Computed values

| compound | symmetry | theory | remark | formation energy referenced to the Cmmm phases of Rb4HCl3 and Rb4HI3 [meV atom⁻¹] |
|---|---|---|---|---|
| ClHI2Rb4 | Cmmm | rSCAN | doubtful: it includes the strain energy of another functional's geometry | 39.59 |